First-principles data

We ran r²SCAN+rVV10 on zinc blende GaN with Zn on 4.17% of the cation sites and Ti on 4.17% of the cation sites (stress-free, one quasi-random Ga44Zn2Ti2N48 cell) and found that its mean atomic charge of Ga from Bader analysis is 1.65 e, its mean atomic charge of Ti from Bader analysis is 2.04 e, its mean atomic charge of Zn from Bader analysis is 1.11 e and its mean atomic charge of N from Bader analysis is -1.65 e. We ran r²SCAN+rVV10 on lithium- and niobium-codoped wurtzite GaN, with 4.17% and 4.17% of cation sites occupied, respectively (zero stress, one Ga44Li2Nb2N48 special quasirandom structure (SQS)) and found that its mean atomic charge of Ga from Bader analysis is 1.66 e, its mean atomic charge of Li from Bader analysis is 0.87 e, its mean atomic charge of Nb from Bader analysis is 2.38 e and its mean atomic charge of N from Bader analysis is -1.66 e. We ran r²SCAN+rVV10 on lithium- and silicon-codoped wurtzite GaN, with 2.08% and 4.17% of cation sites occupied, respectively (zero stress, one Ga45Si2LiN48 special quasirandom structure (SQS)) and found that its mean atomic charge of Ga from Bader analysis is 1.67 e, its mean atomic charge of Si from Bader analysis is 3.14 e, its mean atomic charge of Li from Bader analysis is 0.87 e and its mean atomic charge of N from Bader analysis is -1.71 e. We ran r²SCAN+rVV10 on Lu-doped wurtzite GaN with Lu on 8.33% of cation sites (zero stress, one Ga44Lu4N48 special quasirandom structure (SQS)) and found that its mean atomic charge of Ga from Bader analysis is 1.66 e, its mean atomic charge of Lu from Bader analysis is 1.96 e and its mean atomic charge of N from Bader analysis is -1.68 e. When calcium- and hafnium-codoped wurtzite GaN, with 8.33% and 8.33% of cation sites occupied, respectively ((0001) film, -2% biaxial strain, one Ga40Ca4Hf4N48 SQS) is calculated with r²SCAN+rVV10, the mean atomic charge of Ga from Bader analysis is 1.65 e, the mean atomic charge of Ca from Bader analysis is 1.44 e, the mean atomic charge of Hf from Bader analysis is 2.33 e and the mean atomic charge of N from Bader analysis is -1.69 e. We ran r²SCAN+rVV10 on Sc-doped wurtzite GaN with Sc on 50% of cation sites ((0001) film, -1% biaxial strain, one Ga24Sc24N48 SQS) and found that its mean atomic charge of Ga from Bader analysis is 1.64 e, its mean atomic charge of Sc from Bader analysis is 1.88 e and its mean atomic charge of N from Bader analysis is -1.76 e. We ran r²SCAN+rVV10 on In-doped wurtzite GaN with In on 33.3% of cation sites ((0001) film, -1% biaxial strain, one Ga32In16N48 SQS) and found that its mean atomic charge of Ga from Bader analysis is 1.66 e, its mean atomic charge of In from Bader analysis is 1.56 e and its mean atomic charge of N from Bader analysis is -1.63 e. When B-doped wurtzite GaN with B on 4.17% of cation sites ((0001) film, -3% biaxial strain, one Ga46B2N48 SQS) is calculated with r²SCAN+rVV10, the mean atomic charge of Ga from Bader analysis is 1.67 e, the mean atomic charge of B from Bader analysis is 2.24 e and the mean atomic charge of N from Bader analysis is -1.70 e. When layered hexagonal (held flat) GaN with Sc on 16.7% of the cation sites (clamped to the wurtzite phase's (0001) plane at 0% biaxial strain, one quasi-random Ga40Sc8N48 cell) is calculated with r²SCAN+rVV10, the mean atomic charge of Ga from Bader analysis is 1.69 e, the mean atomic charge of Sc from Bader analysis is 1.89 e and the mean atomic charge of N from Bader analysis is -1.72 e. We ran r²SCAN+rVV10 on Gd-doped wurtzite GaN with Gd on 8.33% of cation sites ((0001) film, 0% biaxial strain, one Ga44Gd4N48 SQS) and found that its mean atomic charge of Ga from Bader analysis is 1.65 e, its mean atomic charge of Gd from Bader analysis is 1.90 e and its mean atomic charge of N from Bader analysis is -1.67 e. When gallium and niobium co-doped ZrO2, antipolar orthorhombic phase (Pbca), at 6.25% and 6.25% of cation sites, respectively (zero stress, one Zr28Ga2Nb2O64 special quasirandom structure (SQS)) is calculated with r²SCAN+rVV10, the mean atomic charge of Ga from Bader analysis is 2.02 e, the mean atomic charge of Zr from Bader analysis is 2.69 e, the mean atomic charge of Nb from Bader analysis is 2.88 e and the mean atomic charge of O from Bader analysis is -1.33 e. When ZB GaN containing 41.7% gadolinium (cation basis) (zero stress, one Ga28Gd20N48 special quasirandom structure (SQS)) is calculated with r²SCAN+rVV10, the mean atomic charge of Ga from Bader analysis is 1.59 e, the mean atomic charge of Gd from Bader analysis is 1.85 e and the mean atomic charge of N from Bader analysis is -1.70 e. When B1-phase GaN with Li occupying 2.08% and Zr occupying 4.17% of cation sites (zero stress, one Ga45Zr2LiN48 special quasirandom structure (SQS)) is calculated with r²SCAN+rVV10, the mean atomic charge of Ga from Bader analysis is 1.75 e, the mean atomic charge of Li from Bader analysis is 0.89 e, the mean atomic charge of Zr from Bader analysis is 2.40 e and the mean atomic charge of N from Bader analysis is -1.76 e. When layered hexagonal phase of GaN with a gadolinium cation fraction of 16.7%, constrained to stay flat (-1% biaxial strain relative to the wurtzite phase's (0001) plane, one Ga40Gd8N48 SQS cell) is calculated with r²SCAN+rVV10, the mean atomic charge of Ga from Bader analysis is 1.64 e, the mean atomic charge of Gd from Bader analysis is 1.91 e and the mean atomic charge of N from Bader analysis is -1.69 e. When Y-doped wurtzite GaN with Y on 33.3% of cation sites ((0001) film, +3% biaxial strain, one Ga32Y16N48 SQS) is calculated with r²SCAN+rVV10, the mean atomic charge of Ga from Bader analysis is 1.60 e, the mean atomic charge of Y from Bader analysis is 2.00 e and the mean atomic charge of N from Bader analysis is -1.73 e. When ZB GaN containing 16.7% boron (cation basis) (zero stress, one Ga40B8N48 special quasirandom structure (SQS)) is calculated with r²SCAN+rVV10, the mean atomic charge of Ga from Bader analysis is 1.65 e, the mean atomic charge of B from Bader analysis is 2.19 e and the mean atomic charge of N from Bader analysis is -1.74 e.